Simulation summary

At the HISS level, a (11-20) slab of VCo2Si3 in R3m, no. 160 (5.6 Å film) shows a calculated bandgap energy of 0.00 eV.